Computed values

| Formula | Symmetry | Case | Method | Remark | Formation energy [eV/atom] | experiment |
|---|---|---|---|---|---|---|
| SnZrS$_{2}$Se$_{2}$ | Pm | - | PBE+D3(BJ) | - | -0.93 | - |
| Ga$_{3}$Ta$_{2}$ | P4/m | - | DFT-PBE | - | -0.13 | - |
| Mo$_{2}$WS$_{6}$ | Cm | - | PET-MAD-S 1.6+D3(BJ) (machine-learned potential) | - | -1.05 | - |
| Sn$_{5}$S$_{7}$Se$_{3}$ | Cm | two-dimensional crystal, 1L | PBE+D3(BJ) | - | -0.39 | - |
| Zn$_{2}$Na$_{2}$AsSb | P4mm | - | revPBE | doubtful: it includes the strain energy of another functional's geometry | -0.33 | - |
| CuCoCr | Imm2 | - | DFT-PBE | - | 0.21 | - |
| Al$_{4}$GaIn$_{5}$P$_{10}$ | Pm | - | TPSS | doubtful: it includes the strain energy of another functional's geometry | -0.36 | - |
| α-SnO | - | - | DFT-PBEsol | doubtful: it includes the strain energy of another functional's geometry | -1.34 | formation enthalpy = -286 kJ/mol, or -1.48 eV/atom (tetragonal) |
| InScO$_{3}$ | R$\bar{3}$ | - | SevenNet-l3i5 (machine-learned potential) | - | -2.53 | - |
| Ta$_{3}$Ge$_{4}$Si$_{2}$ | C222 | - | PET-OMat-S (machine-learned potential) | - | -0.29 | - |
| novgorodovaite (CaCH$_{2}$O$_{3}$Cl) | - | - | DFT-PBEsol | - | -1.75 | - |
| alpha-PbO2-type SnO$_{2}$ | Pbcn | - | DFT-r2SCAN | - | -1.89 | SnO2 (P42/mnm): formation enthalpy = -579 kJ/mol (298 K) |